Computed values

| Compound | Symmetry | System | Method | Remark | Energy of substitution [eV] |
|---|---|---|---|---|---|
| InGa$_6$As$_7$ (indium gallium arsenide) | #44 | Ge on the Ga site (Ge$_{\mathrm{Ga}}$) (site 2 of 3), 1/12 substitution | r2SCAN+D3(BJ)-ATM | doubtful | 1.59 |
| intermetallic ThPdPb | #216 | Ir on the Pd site (Ir$_{\mathrm{Pd}}$), 1/8 substitution | MACE-MPA-0 (machine-learned potential) | - | 0.48 |
| S$_6$SeSn$_4$Te | #156 | Ta on the Sn site (Ta$_{\mathrm{Sn}}$) (site 4 of 4), 1/16 substitution | LDA | doubtful: it includes the strain energy of another functional's geometry | -1.37 |
| SSe$_2$Sn$_2$Te | #12 | Cl on the Te site (Cl$_{\mathrm{Te}}$), 1/4 substitution | HSE | doubtful: it includes the strain energy of another functional's geometry | -0.97 |
| I$_2$O$_8$U | #14 | S on the O site (S$_{\mathrm{O}}$) (site 2 of 4), 1/32 substitution | GGA-PBEsol | - | 3.47 |
| LaTaO4 | Cmc21 | Sc substituting for Ta, 1 in 4 | AM05 | doubtful: it includes the strain energy of another functional's geometry | 4.20 |
| Rb2K2CdBi2 | R-3m | Hg substituting for Cd, 1 in 4 | HSE | doubtful: it includes the strain energy of another functional's geometry | -0.18 |
| CaAg5F8 | I-4 | Au substituting for Ag (4-fold site), 1 in 10 | r²SCAN | doubtful: it includes the strain energy of another functional's geometry | 1.09 |
| Zr$_2$Sn$_3$S$_{10}$ (zirconium tin sulfide) | #164 | In on the Sn site (In$_{\mathrm{Sn}}$) (site 2 of 2), 1/9 substitution | rVV10 | - | 0.74 |
| CsCl-type AlCo | - | Cd on the Al site (Cd$_{\mathrm{Al}}$), 1/16 substitution | OFR2 | doubtful: it includes the strain energy of another functional's geometry | 2.60 |
| AsGa$_4$P$_3$ | #6 | Al on the Ga site (Al$_{\mathrm{Ga}}$) (site 1 of 4), 1/16 substitution | SevenNet-0 (machine-learned potential) | - | -0.15 |
| intermetallic Ba$_5$InAl$_5$ | #187 | Cd on the Al site (Cd$_{\mathrm{Al}}$) (4-fold site), 1/15 substitution | r²SCAN | doubtful: the cells may differ in a second way, such as a distortion that only some of them made, so their differences needn't come from the stated change | 0.08 |
| CeCoSi$_2$ (cerium cobalt silicide) | #63 | Al on the Si site (Al$_{\mathrm{Si}}$) (3-fold site), 1/16 substitution | r²SCAN | - | 0.88 |
| ZrNiSi (zirconium nickel silicide) | #129 | Cu on the Ni site (Cu$_{\mathrm{Ni}}$), 1/8 substitution | MACE-MPA-0 (machine-learned potential) | - | 0.71 |
| LiNbO3-type ZnTiO3 | R3c | Ca substituting for Ti, 1 in 8 | vdW-DF2 | doubtful: it includes the strain energy of another functional's geometry | 4.88 |
| Zr$_3$Cu$_4$Si$_4$ (zirconium copper silicide) | #12 | W on the Zr site (W$_{\mathrm{Zr}}$) (12-fold site), 1/9 substitution | WC | doubtful: it includes the strain energy of another functional's geometry | 2.69 |
| intermetallic Rh$_2$Zn | #139 | Al on the Zn site (Al$_{\mathrm{Zn}}$), 1/9 substitution | PET-OMAD-S (machine-learned potential) | - | -1.16 |
| cubic perovskite BaNbO$_3$ | - | As on the Nb site (As$_{\mathrm{Nb}}$), 1/7 substitution | r2SCAN+D3(BJ)-ATM+SOC | doubtful: it includes the strain energy of another functional's geometry | 4.99 |
| Ag$_2$BGaO$_4$ | #82 | Cd on the Ga site (Cd$_{\mathrm{Ga}}$), 1/5 substitution | SCAN+rVV10 | doubtful: it includes the strain energy of another functional's geometry | 3.34 |
| MgCo2B2 | I4/mmm | In substituting for Mg, 1 in 5 | GAM | - | 0.05 |
| Ag$_2$HgS$_4$Si | #31 | Ga on the Hg site (Ga$_{\mathrm{Hg}}$), 1/4 substitution | PET-MAD-S 1.6 (machine-learned potential) | - | -0.78 |
| C$_2$SSeTi$_4$ | #187 | Cl on the S site (Cl$_{\mathrm{S}}$), 1/4 substitution | LDA | doubtful: it includes the strain energy of another functional's geometry | 0.97 |
| LiUO$_3$ (lithium uranium oxide) | #161 | Na on the Li site (Na$_{\mathrm{Li}}$), 1/8 substitution | HSE | doubtful: it includes the strain energy of another functional's geometry | 0.68 |
| Ti2MoCo | Fm-3m | Sc substituting for Ti, 1 in 16 | HSE | - | 1.16 |
| W3Ni2N | P4132 | C substituting for N, 1 in 4 | r2SCAN+rVV10 | - | 0.98 |
| HgZn$_2$S$_3$ (mercury zinc sulfide) | #160 | Cu on the Zn site (Cu$_{\mathrm{Zn}}$) (site 1 of 2), 1/8 substitution | HSE | doubtful: it includes the strain energy of another functional's geometry | 2.13 |
| Cr3Si-type Mo$_3$Si | - | Pb on the Si site (Pb$_{\mathrm{Si}}$), 1/8 substitution | OFR2 | doubtful: it includes the strain energy of another functional's geometry | 3.18 |
| intermetallic ScHfRuCo | #99 | Zr on the Hf site (Zr$_{\mathrm{Hf}}$), 1/8 substitution | SevenNet-0 (machine-learned potential) | - | 0.27 |
| Cd4SSe2Te | I-42m | Br substituting for Se, 1 in 8 | LDA | doubtful: it includes the strain energy of another functional's geometry | 0.23 |
| Sr2HfTiO6 | C2/m | Sc substituting for Ti, 1 in 4 | WC | doubtful: it includes the strain energy of another functional's geometry | 1.91 |
| intermetallic Mg$_2$NbRh$_4$In | #123 | Ga on the In site (Ga$_{\mathrm{In}}$), 1/4 substitution | HSE | - | -0.44 |
| K2BaThS4 | P2/m | Br substituting for S (next to 2 Ba, 3 K and 1 Th), 1 in 16 | r2SCAN+D4 | - | 0.73 |